Ti3Hf2C2N3 [R3m], neutral V_{Ti} defect (site 3 of 3), 40-atom supercell, referenced to the pure elements | MACE-MPA-0 (machine-learned potential) | E_form: 5.60 eV
Ti3Nb [I4/mmm], (100) surface, 7.8 Å film | DFT (PBEsol) | average nearest-neighbor distance: 2.683 angstrom | film thickness (nucleus to nucleus): 5.707 angstrom | shortest interatomic distance: 2.639 angstrom
vanadium(II) selenide [P63/mmc], (11-20) surface, t_film = 5.5 Å | PW91 (remark: not the ground state) | electron work function: 4.38 eV
MoTaTe4 [P-6m2], neutral Te_{i} defect, 24 atoms/cell | rev-vdW-DF2 | maximum displacement of a host atom from its unrelaxed position: 1.325 angstrom
Na3BiO4 [P2/c], Zr_{Bi} defect, 1 of 4 replaced | DFT (r2SCAN) | ΔE_sub: -6.15 eV
InTe [P63/mmc], As substituting for Te, 1 in 16 | PBE+D3(BJ) (remark: doubtful: the moment doesn't fit the electron count, so bands are partly filled on this k-mesh) | net magnetic moment of the simulation cell (spin only): 0.535 μB | highest spin moment of any atom: 0.037 μB
WVO4 [Cmmm], (010) surface, 13.7 Å film | DFT (PBE) | density of electronic states g(E) within roughly 0.2 eV on either side of the Fermi level: 0.485 states/eV per atom | spin polarization near the Fermi level: 48.11 % | highest spin moment of any atom: 1.329 μB
SnZnSe2 [R3m], free-standing 2D crystal, 1-layer | r2SCAN+D3(BJ) | conduction-band effective mass: 0.44 m0
V2NbN3 [P-62m] | DFT (PBE) | density of electronic states g(E) within roughly 0.4 eV on either side of the Fermi level: 0.268 states/eV per atom
Hf4ZrC5 [C2/m] | DFT (PBEsol) | density of electronic states g(E) within roughly 0.2 eV on either side of the Fermi level: 0.146 states/eV per atom
titanium, (11-20)-oriented slab, around 7 Å in thickness | DFT (PBEsol) | computed bandgap energy: 0.00 eV
rock salt yttrium(III) phosphide | DFT-LDA | v_L (polycrystal): 6.298 km/s | S-wave velocity of the polycrystalline material: 3.770 km/s | elastic-constant Debye temperature T_D: 447.1 K
Bi2Sb2Se3Te3, neutral V_{Te} defect (next to 3 Sb) in a sheet, 20-atom supercell, referenced to the pure elements | MACE-MPA-0+D3(BJ) (machine-learned potential) | E_form: 0.99 eV
Bi3Se4 [R-3m], neutral V_{Se} defect (6-fold site), 28-atom cell, Bi-rich growth conditions | PET-OMAD-S (machine-learned potential) (remark: doubtful: it includes the strain energy of another functional's geometry) | E_form: 0.01 eV
Lu2Al2GeSi [Imm2], (100) surface, t_film = 7.9 Å | DFT (PBE) (remark: doubtful: it includes the strain energy of another functional's geometry) | surface formation energy: 1.08 J/m2
Ta4Zn5 [I4/mmm], Ag_{Zn} defect (12-fold site), dopant: Ag, 20% | PW91 | density of electronic states g(E) within roughly 0.4 eV on either side of the Fermi level: 0.539 states/eV per atom